Simulation summary

r2SCAN gives cobalt diffusion along the (10-12)[1-210] symmetric tilt grain boundary in hexagonal close-packed ruthenium (remark: this method missed its lab check) an energy change on segregation from the lowest-energy site in bulk Ru (negative if energetically favourable) of -0.55 eV.